Calculated properties

Ag2Bi2Cs3Rb (Pm), neutral interstitial Ar atom (Ar_i), 32-atom cell, from the pure elements by r2SCAN meta-GGA => E_form 0.79 eV
FeIn2S4 (I-42m), neutral S interstitial, 35-atom cell, from the pure elements by DFT (PBEsol) => E_form 1.30 eV
CdO3Zn2 (Cc), neutral Cd monovacancy (V_Cd), 36-atom cell, from the pure elements by DFT (PBEsol) => E_form 4.51 eV
Se3TaTeW (Imm2), neutral Se monovacancy (V_Se) (site 2 of 3), 24-atom cell, from the pure elements by rVV10 => E_form 3.13 eV
Ba5Ge2Bi (I4/mcm), neutral Ba vacancy (8-fold site), 32-atom cell, from the pure elements by r2SCAN meta-GGA => E_form 1.24 eV
Al2LaPd4Y (P-6m2), neutral Y antisite on the Pd site (Y_Pd) (11-fold site), 32-atom cell, from the pure elements by PET-OMat-S (machine-learned potential) => E_form 2.37 eV
LaRuNiGa2 (P4/nmm), neutral Ru-on-Ga antisite (5-fold site), 30-atom cell, from the pure elements by PET-OMAD-S (machine-learned potential) => E_form 1.31 eV
GaIn7P6Sb2 (Cm), neutral In monovacancy (V_In) (site 2 of 5), 32-atom cell, from the pure elements by PET-MAD-S 1.6+D3(BJ) (machine-learned potential) => E_form 3.03 eV